Computed values

1. NaInO2 (space group R-3m): a fit to the RPA's screening (on r²SCAN's bands) inverse screening radius 1.38 Å⁻¹
2. In23Se28 (space group Cm): r²SCAN+rVV10 equilibrium crystal shape (ECS) elongation 1.04, Wulff shape flatness 1.29, Wulff area fraction of the main facet family 26 %, ⟨γ⟩_Wulff 0.41 J/m², E_f of a 5 nm nanoparticle -0.554 eV/atom, ECS sphericity 0.90